Calculated properties

bare Pd(111), ordered monolayer of the phosphonic acid C8H19O3P (R-PO(OH)2 → RPO3H* + ½ H2, R = octyl), 4.36 molecules per nm², 2 per cell | optB88-vdW on rev-vdW-DF2 geometries (remark: this kind of calculation missed its lab check; r2SCAN+rVV10's magnetism here may be an artefact; such changes were mostly too negative; noisy by about 0.05 eV) | work function difference (coated minus uncoated): -1.32 eV
bare (111)-oriented silver surface, ordered monolayer of the phosphonic acid C12H11O3P (R-PO(OH)2 → RPO3H* + ½ H2, R = biphenyl-4-yl), 4.63 molecules/nm², 2 per cell | optB88-vdW on rev-vdW-DF2 geometries (remark: this kind of calculation missed its lab check; such changes were mostly too negative; noisy by about 0.05 eV) | work function difference (coated minus uncoated): -0.91 eV
bare (110)-oriented tantalum surface, ordered monolayer of the alkyne C12H5F17 (R-C≡CH → RCC* + ½ H2, R = 1H,1H,2H,2H-perfluorodecyl), 3.72 molecules/nm², 2 per cell | r²SCAN+rVV10 on rev-vdW-DF2 geometries (remark: this kind of calculation missed its lab check; such changes were mostly too negative) | work function difference (coated minus uncoated): 0.72 eV
bare Pt(111), ordered monolayer of the phosphonic acid C10H6F17O3P (R-PO(OH)2 → RPO3H* + ½ H2, R = 1H,1H,2H,2H-perfluorodecyl), 2.5 molecules per nm², 1 per cell | rev-vdW-DF2 (remark: this kind of calculation missed its lab check; such changes were mostly too negative) | work function difference (coated minus uncoated): -0.13 eV
pristine (0001) face of the α polymorph of Al2O3, ordered monolayer of the carboxylic acid C7H5F9O2 (R-COOH → RCOO* + H*, R = 1H,1H,2H,2H-perfluorohexyl, H* on a surface anion), 3.41 molecules/nm², 2 per cell | rev-vdW-DF2 (remark: this kind of calculation missed its lab check; such changes were mostly too negative) | vacuum level shift ΔE_vac on coating, excluding band bending: 0.90 eV
bare Rh(111), ordered monolayer of the phosphonic acid C6H7O3P (R-PO(OH)2 → RPO3* + H2, R = phenyl), 3.22 molecules per nm², 1 per cell | r²SCAN+rVV10 on rev-vdW-DF2 geometries (remark: this kind of calculation missed its lab check; such changes were mostly too negative) | work function difference (coated minus uncoated): -0.98 eV
bare WC(0001), ending in W, ordered monolayer of the phosphonic acid C4H11O3P (R-PO(OH)2 → RPO3H* + ½ H2, R = butyl), 4.55 molecules/nm², 1 per cell | r²SCAN+rVV10 on rev-vdW-DF2 geometries (remark: this kind of calculation missed its lab check; such changes were mostly too negative) | work function difference (coated minus uncoated): -3.08 eV
bare (110)-oriented RuAl surface, ordered monolayer of the carboxylic acid C13H23F3O2 (R-COOH → RCOO* + ½ H2, R = 12,12,12-trifluorododecyl), 3.99 molecules/nm², 1 per cell | rev-vdW-DF2 (remark: this kind of calculation missed its lab check; r2SCAN+rVV10's magnetism here may be an artefact; such changes were mostly too negative) | work function difference (coated minus uncoated): 0.08 eV
bare (110)-oriented molybdenum surface, ordered monolayer of C6H6O (R-OH → RO* + ½ H2, R = phenyl), 3.58 molecules/nm², 1 per cell | r²SCAN+rVV10 on rev-vdW-DF2 geometries (remark: this kind of calculation missed its lab check; such changes were mostly too negative; a ring has leant over, and binds through its carbons) | work function difference (coated minus uncoated): -1.25 eV
bare TiN(100), ordered monolayer of the thiol C7H8S (R-SH → RS* + ½ H2, R = benzyl), 3.74 molecules per nm², 1 per cell | optB88-vdW on rev-vdW-DF2 geometries (remark: this kind of calculation missed its lab check; such changes were mostly too negative; noisy by about 0.05 eV) | work function difference (coated minus uncoated): 0.93 eV
bare (0001)-oriented rhenium surface, ordered monolayer of the phosphonic acid C12H27O3P (R-PO(OH)2 → RPO3H* + ½ H2, R = dodecyl), 4.36 molecules/nm², 2 per cell | rev-vdW-DF2 (remark: this kind of calculation missed its lab check; such changes were mostly too negative) | work function difference (coated minus uncoated): -2.62 eV
bare (110)-oriented tungsten surface, ordered monolayer of the sulfonic acid C18H38O3S (R-SO3H → RSO3* + ½ H2, R = octadecyl), 3.54 molecules/nm², 1 per cell | BEEF-vdW on rev-vdW-DF2 geometries (remark: this kind of calculation missed its lab check; such changes were mostly too negative) | work function difference (coated minus uncoated): -2.97 eV
adsorbate-free rutile-type TiO2(110), ordered monolayer of the phosphonic acid C7H9O3P (R-PO(OH)2 → RPO3H* + H*, R = benzyl, H* on a surface anion), 3.49 molecules/nm², 2 per cell | rev-vdW-DF2 (remark: this kind of calculation missed its lab check; sensitive to the slab's thickness; such changes were mostly too negative; protons moved, so the layer isn't quite the equation's product) | vacuum level shift ΔE_vac on coating, excluding band bending: -1.50 eV
bare (110)-oriented RuO2 surface, ordered monolayer of the carboxylic acid C7H6O2 (R-COOH → RCOO* + H*, R = phenyl, H* on a surface anion), 2.55 molecules/nm², 1 per cell | BEEF-vdW on rev-vdW-DF2 geometries (remark: this kind of calculation missed its lab check; r2SCAN+rVV10's magnetism here may be an artefact; such changes were mostly too negative; without spin, though the layer may be magnetic) | work function difference (coated minus uncoated): -1.28 eV
bare (0001)-oriented cobalt surface, ordered monolayer of the alcohol C12H26O (R-OH → RO* + ½ H2, R = dodecyl), 5.44 molecules/nm², 2 per cell | optB88-vdW on rev-vdW-DF2 geometries (remark: this kind of calculation missed its lab check; such changes were mostly too negative; noisy by about 0.05 eV) | work function difference (coated minus uncoated): -2.05 eV
bare AlN(10-10), ordered monolayer of the phosphonic acid C6H2F5O3P (R-PO(OH)2 → RPO3H* + H*, R = pentafluorophenyl, H* on a surface anion), 2.59 molecules per nm², 2 per cell | r²SCAN+rVV10 on rev-vdW-DF2 geometries (remark: this kind of calculation missed its lab check; such changes were mostly too negative; protons moved, so the layer isn't quite the equation's product) | vacuum level shift ΔE_vac on coating, excluding band bending: 2.25 eV
bare Ir(111), ordered monolayer of the alkyne C6H10 (R-C≡CH → RCC* + ½ H2, R = butyl), 4.49 molecules per nm², 2 per cell | rev-vdW-DF2 (remark: this kind of calculation missed its lab check; such changes were mostly too negative) | work function difference (coated minus uncoated): -2.26 eV
adsorbate-free rutile-type SnO2(110), ordered monolayer of the carboxylic acid C12H22O2 (R-COOH → RCOO* + H*, R = undec-10-enyl, H* on a surface anion), 2.33 molecules/nm², 1 per cell | optB88-vdW on rev-vdW-DF2 geometries (remark: this kind of calculation missed its lab check; sensitive to the slab's thickness; such changes were mostly too negative) | vacuum level shift ΔE_vac on coating, excluding band bending: -1.93 eV
bare MgO(100), ordered monolayer of the phosphonic acid C8H19O3P (R-PO(OH)2 → RPO3H* + H*, R = octyl, H* on a surface anion), 3.79 molecules per nm², 1 per cell | BEEF-vdW on rev-vdW-DF2 geometries (remark: this kind of calculation missed its lab check; such changes were mostly too negative) | vacuum level shift ΔE_vac on coating, excluding band bending: 1.09 eV
clean wurtzite ZnO(10-10), ordered monolayer of the carboxylic acid C7H5F9O2 (R-COOH → RCOO* + H*, R = 1H,1H,2H,2H-perfluorohexyl, H* on a surface anion), 2.39 molecules/nm², 2 per cell | optB88-vdW on rev-vdW-DF2 geometries (remark: this kind of calculation missed its lab check; such changes were mostly too negative) | vacuum level shift ΔE_vac on coating, excluding band bending: 0.33 eV